DFT results

At the r2SCAN meta-GGA level, tetragonal BaYPt (space group P4/nmm, No. 129) shows an interband ε2 at 0.5 eV of 23, an interband ε2 at 0.75 eV of 16, an interband ε2 at 1 eV of 24, an interband ε2 at 1.25 eV of 27, an interband ε2 at 1.5 eV of 20 and an interband ε2 at 2 eV of 9.4. According to r2SCAN meta-GGA, orthorhombic Sc2AgZn3 (space group Pmm2, No. 25) has an interband ε2 at 0.5 eV of 72, an interband ε2 at 0.75 eV of 48, an interband ε2 at 1 eV of 27, an interband ε2 at 1.25 eV of 24, an interband ε2 at 1.5 eV of 18 and an interband ε2 at 2 eV of 10. At the r2SCAN meta-GGA level, Sr4Pt9Al13 (space group P-6m2) shows an interband ε2 at 3 eV of 6.4 and an interband ε2 at 5 eV of 6.2. At the r2SCAN meta-GGA level, Nb4SnB2As (space group P-6m2) shows an interband ε2 at 0.5 eV of 26, an interband ε2 at 0.75 eV of 30, an interband ε2 at 1 eV of 24, an interband ε2 at 1.25 eV of 30, an interband ε2 at 1.5 eV of 26 and an interband ε2 at 2 eV of 19. At the r2SCAN meta-GGA level, Mg3TaIr4 (space group P4/mmm) shows an interband ε2 at 0.5 eV of 21, an interband ε2 at 0.75 eV of 14, an interband ε2 at 1 eV of 19, an interband ε2 at 1.25 eV of 22, an interband ε2 at 1.5 eV of 22 and an interband ε2 at 2 eV of 21. According to r2SCAN meta-GGA, hexagonal Nb2BSb (space group P63/mmc, No. 194) has an interband ε2 at 3 eV of 12 and an interband ε2 at 5 eV of 16. At the r2SCAN meta-GGA level, tetragonal MnAg3Au4 (space group I4/mmm, No. 139) shows an interband ε2 at 3 eV of 7.8 and an interband ε2 at 5 eV of 4.7. According to r2SCAN meta-GGA, orthorhombic AcPd2F8 (space group Immm, No. 71) has an interband ε2 at 3 eV of 0.94 and an interband ε2 at 5 eV of 2.4.